Crystal & Space group & System & Method & Remark & Result & observed \\
\hline
W2Nb (010) surface & Fmmm & thickness t = 4.6 Å & PET-OMat-S (machine-learned potential) & - & γ_surf 2.76 J m⁻² & - \\
Pt & Fm-3m & (001) surface, 7.9 Å film & PBE+rVV10L & - & γ_surf 2.24 J m⁻² & Pt (Fm-3m): mean surface energy = 2.28 J/m² (solid at melting point) \\
Sn2Co3S2 & R-3m & neutral Co antisite on the Sn site (6-fold site), 28-atom supercell & GGA-PBE & doubtful: the moment doesn't fit the electron count, so bands are partly filled on this k-mesh & cell spin magnetic moment 4.428 μ_B; highest spin moment of any atom 2.152 μ_B & - \\
NbTiO4 (010) surface & Cmmm & thickness t = 13.6 Å & GGA-PBEsol & doubtful: it includes the strain energy of another functional's geometry & γ_surf 0.58 J m⁻² & - \\